Computed values

| formula | symmetry | theory | remark | relative energy vs. P4mm ordering [meV per atom] |
|---|---|---|---|---|
| tetragonal AuMgPtTa | I-4m2 | vdW-DF3-opt2 | doubtful: it includes the strain energy of another functional's geometry | 9.306 |